According to HSE06 (partly with r2SCAN force constants) + T-matrix and Boltzmann transport, a gold-for-carbon substitution (AuC) in 3C-SiC [F-43m] (defects of charge +3, ignoring scattering from mobile carriers) (remark: the same calculation in r2SCAN missed its lab check on dopants that give free carriers; the defect's scattering is probably a little low; from a small supercell, whose images affect the defect strongly) has a defect density required to reduce the lattice thermal conductivity by 10% at 300 K of 2.4e+18 per cm³ and a defect density required to reduce the lattice thermal conductivity by 50% at 300 K of 3.5e+19 per cm³. According to PBEsol (partly with r2SCAN force constants) + T-matrix and Boltzmann transport, a phosphorus-for-oxygen substitution (PO) in periclase (MgO) (defects of charge -1, ignoring scattering from mobile carriers) (remark: the same calculation in r2SCAN missed its lab check on dopants that give free carriers; the defect's scattering is probably a little low) has a defect density required to reduce the lattice thermal conductivity by 10% at 300 K of 1.9e+19 per cm³ and a defect density required to reduce the lattice thermal conductivity by 50% at 300 K of 3.5e+20 per cm³. According to r2SCAN + T-matrix and Boltzmann transport, a hafnium-for-silicon substitution (HfSi) in zinc blende GeSi (ordered cell, neutral defect) (remark: this method missed its lab check; the real, disordered material conducts heat much less well) has a defect density required to reduce the lattice thermal conductivity by 10% at 300 K of 4.3e+17 per cm³ and a defect density required to reduce the lattice thermal conductivity by 50% at 300 K of 1.4e+19 per cm³. According to r2SCAN + T-matrix and Boltzmann transport, a nickel interstitial (Ni_i) in w-AlN (defects with charge +2 and 2 unpaired electrons, no phonon scattering by free carriers, mean over crystal directions) (remark: this method missed its lab check on dopants that give free carriers; the defect's scattering is probably a little low; leaves out scattering by the defect's spin or reorientation) has a defect density required to reduce the lattice thermal conductivity by 10% at 300 K of 5.5e+18 per cm³ and a defect density required to reduce the lattice thermal conductivity by 50% at 300 K of 7.5e+19 per cm³.